- orthorhombic GeHfO8Si2 (Immm, orthorhombic): PBEsol mean electron effective mass 0.36 electron masses
- orthorhombic O9Pb3Ti2Zr (Cmmm, orthorhombic), at 8 GPa: PBE mean electron effective mass 0.67 electron masses
- tetragonal BaFNZn (P4/nmm, tetragonal): PBE mean electron effective mass 0.31 electron masses
- monoclinic ordered Hf0.5Zr0.5O2 (Pc, monoclinic), -3% biaxial strain in the (001) plane: BLYP (remark: doubtful) mean electron effective mass 1.18 electron masses
- HfTiO4 (Pnc2), +2.4% biaxial strain in the (001) plane, other dimensions held: PBEsol mean electron effective mass 1.91 electron masses
- orthorhombic S2Zr (Pca21, orthorhombic), -1.5% uniaxial strain along [100]: r²SCAN mean electron effective mass 0.98 electron masses
- trigonal AlGeKO4 (P31c, trigonal), on the lattice of KAlSiO4: rSCAN mean electron effective mass 0.48 electron masses
- rhombohedral H6Na3O7Ta (R3, rhombohedral), +2.4% biaxial strain in the (0001) plane, other dimensions held: PBE mean electron effective mass 0.55 electron masses